Computed values

* ordered Mg0.5Zn0.5Se (No. 156), Li-for-Mg substitution: r2SCAN+rVV10 with HSE06 band edges (remark: further charges may be stable) E_ZPL (electron capture, initial charge 0) 2.22 eV, relaxation energy E_rel (electron capture, initial charge 0) 0.49 eV, mean phonon energy of the q → q − 1 electron-capture transition with q = 0 30 meV, lower-bound Huang-Rhys factor for capture of an electron by the defect with charge 0 16.2, classical NMP barrier (e⁻ capture, initial charge state 0) 1.52 eV, E_em (radiative e⁻ capture, initial charge 0) 1.73 eV
* wurtzite AlN (P63mc), Fe on Al's site: r2SCAN with HSE06 band edges zero-phonon line for hole capture in charge state -1 3.74 eV, relaxation energy for hole capture in charge state -1 0.62 eV, mean energy of the phonons coupled to hole capture by a centre of charge -1 84 meV, Huang–Rhys factor (lower bound) for hole capture in the -1 charge state 7.4, classical barrier height E_b for nonradiative h⁺ capture at q = -1 3.91 eV, photoluminescence peak energy for radiative recombination of a valence-band hole with the defect in charge state -1 3.12 eV